cubic ruthenium aluminide (RuAl) (Pm-3m), Ti<sub>Ru</sub> center by r2SCAN (remark: not checked against measurements) → relative formation energy of Ti (most stable site = 0) under extreme Ru-rich conditions, at which a native defect forms at no energy cost 2.53 eV, relative formation energy of Ti (most stable site = 0) under extreme Al-rich conditions, at which a native defect forms at no energy cost 0.63 eV, E<sub>f</sub> − E<sub>f</sub>,min for Ti sites at mid-range chemical potentials 1.58 eV